* orthorhombic GaB5As6 (Pmm2), ε_[001] = -1%, uniaxial: MACE-MPA-0 (machine-learned potential) strain energy 0.562 meV per atom, stress along the uniaxial loading direction (positive for tension) -1.183 GPa